DFT results

Compound & Symmetry & Method & Mean atomic volume [A^3/atom] \\
\hline
Sc3AlInN5 & Cm & PBE & 11.2 \\
orthorhombic Ti3ZrO8 & Amm2 & AM05 & 11.2 \\